According to DFT-r2SCAN, neutral V$_{\mathrm{Hg}}$ in stannite-type Cu$_2$HgSnSe$_4$ (in the mercury-rich limit) has a defect formation enthalpy ΔH$_f$ of 0.88 eV.

According to r2SCAN+rVV10 with HSE06 band edges, Si on As's site in Ba(AsF6)2 [P1] (site 1a at 0.9 0.67 0.74) (remark: further charges may be stable) has a transition level ε(0/-) measured from the VBM of 4.38 eV and a transition level ε(0/-) measured down from the CBM of 3.67 eV.

At the DFT-r2SCAN level, a (311)-oriented surface of rock salt ZnO [Fm$\bar{3}$m, #225] (half a layer of O termination above Zn) shows an E$_{surf}$ of 1.18 J/m^2.

According to r2SCAN+U, a (10$\bar{1}$4)-oriented surface of potassium chromium oxide (KCrO$_2$) [R$\bar{3}$m, #166] (O termination above KCr) has an out-of-plane displacement of outer oxygen atoms (positive away from the slab centre) of -0.07 Å.

According to DFT-r2SCAN, a (100)-oriented surface of cobalt chromium selenide (CoCr$_2$Se$_4$) [C2/m, #12] (half a layer of Co termination above Se) has an out-of-plane displacement of outer cobalt atoms (positive away from the slab centre) of -0.46 Å.

At the r2SCAN+rVV10 level, a (102)-oriented surface of C$_{12}$H$_6$Li$_2$O$_4$ [P2$_1$/c, #14] (2 H termination above O, from the bulk band edges) shows an electron affinity of 3.27 eV.

At the r2SCAN+U level, a (110)-oriented surface of sodium copper chromium fluoride (Na$_2$CuCrF$_7$) [Pnma, #62] (half a layer of F termination above F, F, 2 F, 2 F, Na$_4$Cu$_2$Cr$_2$, 2 F, 2 F, F, F and 2 F, from the bulk band edges) shows an electron affinity of 5.53 eV.

At the DFT-r2SCAN level, a (10$\bar{1}$1)-oriented surface of AlTi$_4$N$_3$ MAX phase (N (out of TiN) termination above N, Ti, Ti (out of TiN) and Ti and, on the other side, N (out of TiN) termination above N, N, Ti, Ti (out of TiN) and Ti) shows an average surface energy of the two slab faces of 2.78 J/m^2 and an average of the principal surface stresses (mean of both faces, tension positive) of 0.3 N/m.

According to DFT-r2SCAN, neutral V$_{\mathrm{Ba}}$ in intermetallic BaAu$_3$In$_3$ [Pmmn, #59] (in the barium-rich limit) has a defect formation enthalpy ΔH$_f$ of 3.46 eV.

At the DFT-r2SCAN level, H$_{\mathrm{i}}$-V$_{\mathrm{Zr}}$ in ordered Hf$_{0.5}$Zr$_{0.5}$O$_2$ [Pc, #7] (atomically ordered alloy) (remark: the host may rearrange around v_Zr–H_i(0)) shows a transition level ε(0/-) measured from the VBM of 0.83 eV.

At the DFT-r2SCAN level, V$_{\mathrm{Ga}}$-Te$_{\mathrm{Sb}}$ in cubic GaSb shows an E$_b$ (energy released on pairing) for (Te$_{\mathrm{Sb}}$–V$_{\mathrm{Ga}}$)′′ formed from Te$_{\mathrm{Sb}}^{•}$ + V$_{\mathrm{Ga}}$′′′ of 1.06 eV.

At the r2SCAN with HSE06 band edges level, Sn$_{\mathrm{Bi}}$ in Bi$_2$Si$_2$O$_7$ [C2/m, #12] (in the growth regime where the defect forms most readily) shows a formation energy at the VBM for charge state +1 of -1.54 eV and a formation energy at the VBM for charge state -1 of 3.01 eV.